{"formula": "alpha-Mg₂C₃", "case": "-1% biaxial strain parallel to (001)", "xc": "PET-OMat-S (machine-learned potential)", "average volume per atom [Å³ per atom]": 12.7}
{"formula": "Fr₂NaLiSe₂", "sg": "P-4m2, tetragonal", "case": "+3% strain along [100], no Poisson relaxation", "xc": "sX-LDA", "absorption edge at α = 10 μm⁻¹ [eV]": 3.323, "R(589 nm) [%]": 15.84, "RI at 589 nm": 2.322, "Im(ñ) at 589 nm": 0.005, "RI at 193 nm": 1.529, "Im(ñ) at 193 nm": 1.320}
{"formula": "MgZnPbMnO₆", "sg": "R3, rhombohedral", "xc": "r2SCAN meta-GGA", "remark": "doubtful", "hole effective mass m_h* harmonically averaged over directions [m_e]": 2.266}
{"formula": "BaTl₂O₄", "sg": "Cmcm, orthorhombic", "case": "+0.5% uniaxial deformation along [001]", "xc": "PET-OMAD-S (machine-learned potential)", "energy difference ΔE with respect to the unstrained lattice [meV per atom]": 0.116, "uniaxial tensile stress (negative in compression) [GPa]": 0.470}
{"formula": "UAs", "sg": "P63/mmc", "measured": "UAs (NaCl type, Fm-3m): ordered moment 2.2 μB (for U, type IA phase, below 63 K)", "xc": "r2SCAN meta-GGA", "density of states within about 0.2 eV of the Fermi energy [states/eV per atom]": 0.349, "avg. Fermi velocity v_F [10⁵ m/s]": 2.193, "spin polarisation in the vicinity of the Fermi level [%]": 72.90, "largest atomic spin magnetic moment [μB]": 2.724, "ΔE relative to Pm-3m [meV per atom]": 100.7}
{"formula": "C4H10", "sg": "P21/c", "case": "at 3 GPa", "xc": "HSE06+D3", "calculated direct gap E_g,dir [eV]": 9.050}
{"formula": "monoclinic NaSbS2", "sg": "C2/c", "case": "started as C2/c", "xc": "r2SCAN+D3(BJ)", "remark": "doubtful: it includes the strain energy of another functional's geometry", "ΔE relative to C2/m [meV per atom]": -22.77}
{"formula": "VFe₂Ni₅", "sg": "I4/mmm, tetragonal", "xc": "GGA-PBEsol", "remark": "doubtful", "magnetic moment [μ_B/atom]": 0.77}
{"formula": "Ga2CS", "sg": "I-42d", "xc": "HSE06 hybrid DFT", "electron effective mass m* [m_e]": 0.34}
{"formula": "Zr3InN2", "sg": "P63/mmc", "case": "at 16 GPa", "xc": "GGA-PBEsol", "average volume per atom [Å³ per atom]": 14.1}
{"formula": "Zr₂WTiTe₈", "sg": "C2/m, monoclinic", "case": "-3% biaxial strain parallel to (100)", "xc": "rev-vdW-DF2", "density of states within about 0.4 eV of the Fermi energy [states/eV per atom]": 0.580, "energy difference ΔE with respect to the unstrained lattice [meV per atom]": 15.37, "half-trace of the in-plane stress tensor (compression negative) [GPa]": -2.949}
{"formula": "C₁₆H₂₀Te₂", "sg": "P-1, triclinic", "xc": "r2SCAN+D3(BJ)", "calculated bandgap energy [eV]": 2.23}